{"formula": "Ca2AuBi", "sg": "P4/mmm", "xc": "r2SCAN+rVV10", "interband ε2 (3 eV)": 5.8, "interband ε2 (5 eV)": 6.4}
{"formula": "ordered Nb₃In₀.₇₅Al₀.₂₅", "sg": "Pmmm", "xc": "r2SCAN", "interband ε2 (3 eV)": 21, "interband ε2 (5 eV)": 9.5}
{"formula": "Mg6GaSi2", "sg": "Immm", "xc": "r2SCAN", "interband ε2 (3 eV)": 15, "interband ε2 (5 eV)": 3.2}
{"formula": "Ti₆Co₂Ir", "sg": "Immm", "xc": "r2SCAN", "interband ε2 (0.5 eV)": 75, "interband ε2 (0.75 eV)": 51, "interband ε2 (1 eV)": 40, "interband ε2 (1.25 eV)": 36, "interband ε2 (1.5 eV)": 34, "interband ε2 (2 eV)": 30}
{"formula": "Ca₃NiC₄", "sg": "C2/m", "xc": "r2SCAN", "interband ε2 (3 eV)": 4.7, "interband ε2 (5 eV)": 4.4}
{"formula": "YPd₁₂Bi₃", "sg": "P4/mmm", "xc": "r2SCAN", "interband ε2 (3 eV)": 13, "interband ε2 (5 eV)": 8.0}
{"formula": "ZrNb₃Ga₂C₂", "sg": "P3m1", "xc": "r2SCAN", "interband ε2 (0.5 eV)": 44, "interband ε2 (0.75 eV)": 31, "interband ε2 (1 eV)": 31, "interband ε2 (1.25 eV)": 26, "interband ε2 (1.5 eV)": 22, "interband ε2 (2 eV)": 18}
{"formula": "LaRu₂P₂", "sg": "I4/mmm", "xc": "r2SCAN", "interband ε2 (3 eV)": 12, "interband ε2 (5 eV)": 9.7}
{"formula": "Sc₆AgAu₅", "sg": "Cmmm", "xc": "r2SCAN", "interband ε2 (3 eV)": 7.8, "interband ε2 (5 eV)": 7.5}
{"formula": "LaAu2Zn4", "sg": "P42/mnm", "xc": "r2SCAN", "interband ε2 (0.5 eV)": 104, "interband ε2 (0.75 eV)": 69, "interband ε2 (1 eV)": 40, "interband ε2 (1.25 eV)": 30, "interband ε2 (1.5 eV)": 32, "interband ε2 (2 eV)": 22}
{"formula": "Mg₅CuAg₆", "sg": "Immm", "xc": "r2SCAN", "interband ε2 (3 eV)": 5.0, "interband ε2 (5 eV)": 2.7}
{"formula": "TaAu", "sg": "P4/nmm", "xc": "r2SCAN", "interband ε2 (0.5 eV)": 32, "interband ε2 (0.75 eV)": 23, "interband ε2 (1 eV)": 21, "interband ε2 (1.25 eV)": 19, "interband ε2 (1.5 eV)": 19, "interband ε2 (2 eV)": 25}